Simulation summary

1. GeAt4O12 [P-1], antimony-on-germanium substitution (Sb_Ge), host decomposition products as atomic reservoirs: r2SCAN with HSE06 band edges (remark: further charges may be stable) formation energy with Fermi level in mid gap -0.55 eV
2. GeS monolayer supported on AuAl2 (111): r2SCAN+rVV10 (remark: the sheet didn't stay whole) change of vacuum level on adding the sheet -0.060 eV